Computed values

r2SCAN+rVV10 gives the reaction H* + H* → H2(g) (recombinative desorption) at facing atoms of two dimer rows (Ge-H and Ge-H) on (2×1) phase of H-covered Si(001) (A = 2.36 nm² per surface cell) a d(H–H) at the TS (bond formed) of 1.03 Å, a R(Ge-H) in the transition-state geometry, shorter of the two bonds broken of 1.95 Å, a TS bond length of the longer of the two Ge–H bonds that are cleaved of 1.95 Å and a lower bound on the TS imaginary frequency of 866 cm⁻¹.